Simulation summary

## TaCrIr6 (P4/mmm)
r2SCAN results
net spin moment: 0.2 μ_B/atom

## MnGeO2 (Cmc21), (010)-plane biaxial strain: +2%
rev-vdW-DF2 results
net spin moment: 0.0 μ_B/atom

## Sc4CoPt3 (Pmm2)
vdW-DF-cx results
remark: doubtful: the smearing may have much effect on the result
net spin moment: 0.0 μ_B/atom

## MnFe3Al2 (Cmmm)
LDA results
net spin moment: 0.2 μ_B/atom